Q: What does r2SCAN give for NaRbS4Ta2 (#164)?
A: The directionally averaged hole effective mass (harmonic mean) is 0.480 m0.